When ordered TiSi₀.₅Ge₀.₅ [#47] (+2.4% biaxial strain in the (100) plane) is calculated with DFT (PBEsol), the density of states within about 0.2 eV of the Fermi level is 0.633 states/eV per atom, the energy relative to the unstrained cell is 10.34 meV/atom and the mean in-plane stress, positive in tension is 4.294 GPa.
When BaMo₂As₂ [#139] (on the lattice of BaCr2As2) is calculated with DFT (PBE), the mean distance to the nearest neighbour is 2.728 Å and the mean distance from the Mo site to its 8 nearest neighbours is 2.694 Å.
When MnPd₂Sb [#123] (spins alternating (110) planes) is calculated with AM05 (remark: doubtful: it includes the strain energy of another functional's geometry), the energy relative to the ferromagnetic start is -119.8 meV per Mn atom.
When NbCoCu [#74] (-1.2% uniaxial strain along [001]) is calculated with DFT (r2SCAN), the density of states within about 0.2 eV of the Fermi level is 0.921 states/eV per atom, the spin polarisation near the Fermi level is -0.56 %, the largest spin moment on one atom is 1.706 μB, the energy relative to the unstrained cell is 0.715 meV/atom and the uniaxial stress, positive in tension is -1.438 GPa.
We ran DFT (LDA) on 3R-molybdenum disulfide (+0.75% shear strain between [0001] and [11-20]) (remark: doubtful: the result may have an error that comes from the set-up or the analysis) and found that its electron effective mass is 0.58 electron masses. Experiment gives MoS2 (P63/mmc) an electron mass of 0.85 m_e (approximate, electron-doped surface layer, density of order 1e13 cm-2, ARPES).
We ran DFT (PBE) on a two-dimensional (2D) nanosheet of WTaS₄ (on the lattice of WVS4) and found that its mean distance to the nearest neighbour is 2.422 Å, its height between the outermost atoms is 3.197 Å and its mean distance from the Ta site to its 6 nearest neighbours is 2.447 Å.
When Nb₄CN₃ [#164] (+1% uniaxial strain along [0001]) is calculated with SevenNet-0 (machine-learned potential), the volume is 11.4 Å³ per atom.
We ran DFT (PBE) on GaB₂N₂Sb [#156] and found that its density of states within about 0.2 eV of the Fermi level is 0.148 states/eV per atom.